We ran transition-state theory on optB88-vdW//r2SCAN+rVV10 (no better than guessing on published processes) on the initial uptake of tricarbonyl(trimethylenemethane)ruthenium after the inhibitor butylphosphonic acid (100 Pa; a layer with a one-molecule gap in each cell wherever it stays) on bare Ru(0001) as against amorphous TiO2 with 4.1 × 10¹⁴ OH/cm² (precursor partial pressure 10 Pa) (remark: r2SCAN+rVV10 missed its lab check on sticking probabilities; first steps on ideal surfaces, not a film's selectivity; one patch of a glass that a learned potential made; this approach missed its lab check on selectivity; uptake on Ru(0001) is rough; uptake on TiO2 is rough) and found that its log10[uptake rate on Ru(0001) / uptake rate on TiO2] at 150 °C is -6.5 and its log10[uptake rate on Ru(0001) / uptake rate on TiO2] at 250 °C is -5.3.